r2SCAN meta-GGA predicts that Al$_{11}$La in I4$_1$/amd, tetragonal has a real relative permittivity (n² − k²) at 633 nm of -41 and an imaginary part of the dielectric constant at a wavelength of 633 nm of 26.